Calculated properties

We ran TASK on Mo (Im-3m) (remark: not checked against measurements) and found that its product of bulk resistivity and electron mean free path, ρ₀λ, for constant mean free path is 6.12 ×10⁻¹⁶ Ω m².
We ran PBEsol ΔSCF on r2SCAN+rVV10 geometries on a surface O atom (bonded to H and 3 Mg, and to O of the adsorbate; donating 2 H bonds to O; 0.2 Å above the adsorbate-free surface's top heavy atom) beside adsorbed atomic O on (111) facet of MgO, hydroxylated to 13.1 bridging OH per nm² (coverage 1.09 per nm²) (remark: at best metastable, as a reacted form is lower; less sure, as electrons probably drifted into a level that the hole pulls down) and found that its O 1s BE (vs. E$_{vac}$ of the adsorbate-free surface, one-point calibration to experiment) is 536.61 eV and its O 1s relative binding energy (substrate line set to zero) is 4.25 eV.